DFT results

formula & space group & theory & remark & bulk modulus [GPa] & experiment \\
\hline
Ca$_{2}$MgPd$_{4}$Al$_{3}$ & P$\bar{4}$m2, no. 115 & MACE-MPA-0 (machine-learned potential) & - & 70 & - \\
CsCl-type PuS & - & DFT (LDA) & - & 110 & PuS (Fm-3m): bulk modulus = 119 GPa \\
Ti$_{2}$Cu$_{3}$ & Cmcm, no. 63 & EAM (force field) & doubtful: it relaxed to a cell whose proportions differ from the given one's by over 8% & 113 & - \\
Al$_{3}$NiPt & P3m1, no. 156 & hybrid DFT (HSE06) & - & 152 & - \\
ReIr3 & P63/mmc & SevenNet-0 (machine-learned potential) & - & 321 & - \\
Sc$_{6}$Ru$_{3}$Pd$_{2}$ & Immm, no. 71 & SevenNet-l3i5 (machine-learned potential) & - & 105 & - \\
Hg$_{2}$Zn$_{4}$SSe$_{5}$ & Cm, no. 8 & Stillinger-Weber (force field) & - & 64 & - \\
InGaAl₅Sb₇ & R3m, #160 & PET-OMAD-S (machine-learned potential) & - & 49 & - \\